Simulation summary

When an InTe(100) contact on SrAgP(10-14), fit 2 is calculated with r2SCAN+rVV10 with HSE06 band edges (remark: this method failed a lab check: a barrier's change between two metals on one substrate), the electron barrier is 1.04 eV and the hole barrier is -0.100 eV.